Simulation summary

Q: What does r2SCAN give for CsKAgSb [P21/m] (-3.6% biaxial strain in the (001) plane, other dimensions held)?
A: The E(ε) − E(0) is 12.76 meV atom⁻¹ and the mean in-plane normal stress in the tension-positive convention is -1.642 GPa.

Q: What does r2SCAN give for NaGaAs [C2/m] (+2.25% shear strain between [001] and [010])?
A: The E(ε) − E(0) is 0.499 meV atom⁻¹ and the shear stress is 0.306 GPa.